Simulation summary

crystal, symmetry, case, method, remark, result
polar orthorhombic ZrO2, -, F_i center, HSE06 hybrid DFT, -, "nearest-neighbour F–Zr distance, charge state -1 2.17 Å"
ordered Hf0.5Zr0.5O2, P21, "F_i center, an ordered alloy", DD-RSH-CAM, the guest may have taken a host atom's site, "nearest-neighbour F–Zr distance, charge state +3 2.20 Å; nearest-neighbour F–Zr distance, charge state +2 2.20 Å; nearest-neighbour F–Zr distance, charge state +1 2.17 Å"